First-principles data

According to ωB97X-D3(BJ), gaseous Ga(SiH3)2⁺ (singlet, cation of: bis(silyl)gallium) has a distance between the central Ga atom and a coordinating Si atom of 2.411 Å and a Si–Ga–Si angle of 180 deg.